Computed values

r2SCAN with HSE06 band edges gives a Mg vacancy (V(Mg)) in ordered Mg0.25Cd0.75O (P-43m) (optimal growth conditions for forming the defect) (remark: further charges may be stable) a ΔH_f (E_F = E_VBM + E_g/2) of 4.63 eV. DFT-HSE06 gives migration of the Hf(Ga)–V(Ga) pair in GaN (q = -2) (remark: this method missed its lab check) a migration barrier in the (0 0 1) plane of 2.58 eV.